Simulation summary

| Formula | Symmetry | Case | Theory | Remark | Result | measured |
|---|---|---|---|---|---|---|
| ordered W0.5Mo0.5O2 | P-6m2, hexagonal | neutral antisite molybdenum on the tungsten sublattice (Mo_W), 24-atom supercell | PBE+D3(BJ) | - | calculated largest energy gap near the Fermi level 0.493 eV; calculated energy gap between occupied and unoccupied states 0.493 eV | - |
| InGa5N6 | R3, rhombohedral | neutral vacant gallium site (Va_Ga) (site 2 of 3), 24-atom supercell | HSE06@PBE | doubtful | calculated largest energy gap near the Fermi level 0.855 eV | - |
| SnGe2SiO8 | Cmm2, orthorhombic | neutral vacant germanium site (Va_Ge) (site 1 of 2), 24-atom supercell | DFT-PBE | doubtful: the moment doesn't fit the electron count, so bands are partly filled on this k-mesh | calculated largest energy gap near the Fermi level 1.866 eV; calculated energy gap between occupied and unoccupied states 0.000 eV | - |
| hexagonal Ge2Sb2Te5 | - | tin at the antimony position (Sn_Sb), with 12.5% tin | optB88-vdW | - | calculated largest energy gap near the Fermi level 0.305 eV; calculated energy gap between occupied and unoccupied states 0.000 eV | undoped Ge2Sb2Te5 (hexagonal, P-3m1): optical gap 0.5 eV |